Calculations on tetragonal Co2B (space group I4/mcm) (at 5 GPa) with PBEsol+DMFT yield a theoretical band gap of 0.00 eV. Measurements on Co2B (I4/mcm) at ambient pressure find a band gap of 0 eV (a metal, no gap). Calculations on monoclinic C3H6CrN2O6 (space group P21/m) with DFT-LDA yield a theoretical band gap of 1.32 eV. Calculations on trigonal Zn5PbTe6 (space group P3m1) with GLLB-SC yield a theoretical band gap of 1.30 eV. Calculations on trigonal Ti3S3Se2Te (space group P3m1) with HSE06+D3(BJ) yield a theoretical band gap of 0.00 eV. With HSEsol, we obtain for AlB2-type ZrB2 (-3% uniaxial strain along [1-100]) a theoretical band gap of 0.00 eV. Calculations on triclinic C16H14IN3S2 (space group P1) with HSEsol yield a theoretical band gap of 3.50 eV. Calculations on cubic Au3LaO4 (space group Pm-3n) with LDA (VWN) yield a theoretical band gap of 0.00 eV. With HSE, we obtain for InAl5As4P2 (space group P3m1) (at 2 GPa) a theoretical band gap of 2.27 eV. With HSE, we obtain for rhombohedral Mg2Cd5Te7 (space group R3m) (-2.4% uniaxial strain along [0001]) a theoretical band gap of 1.81 eV. Calculations on trigonal Ga2AlIn3As3Sb3 (space group P31m) with r²SCAN yield a theoretical band gap of 0.20 eV. Calculations on Na2TaBiO6 (space group R3) with sX-LDA yield a theoretical band gap of 2.37 eV. Calculations on orthorhombic ordered In0.25Al0.75P0.5Sb0.5 (space group Cmm2) with HSE yield a theoretical band gap of 1.10 eV. Calculations on trigonal ZrCdF6 (space group P-31c) (-1.5% biaxial strain in the (0001) plane) with WC yield a theoretical band gap of 5.93 eV. With HSE, we obtain for tetragonal RuCaSr2O6 (space group I4/m) (remark: doubtful) a theoretical band gap of 0.62 eV. With r²SCAN50, we obtain for orthorhombic ordered Ga0.5Al0.5As0.25Sb0.75 (space group Pmm2) (Pm order) a theoretical band gap of 2.98 eV. Calculations on trigonal Zn2SnPbTe4 (space group P3m1) with HSE yield a theoretical band gap of 0.81 eV.